imidazole adsorbed on amorphous SiO2 with 4.1 OH per nm², coverage 0.69 per nm², intact
functional: r2SCAN+rVV10
remark: one small patch, and a learned potential made the glass; the surface is metastable, as it has a lower form
net Bader charge on the adsorbate: 0.09 e
vacuum level shift on adsorption: 0.10 eV

beta-Si$_3$N$_4$, Fe atom occupying a Si lattice site (Fe$_\text{Si}$), charge 0, spin 2, about Cs symmetry, nucleus: Si with 4 N at 1.71 to 1.74 Å, 3.08 Å from the atom with the most spin, mean of 6 alike
functional: r2SCAN on HSE06 geometries
remark: the ground state is unsure
net spin on the atom (in its Voronoi cell): 0.015 electrons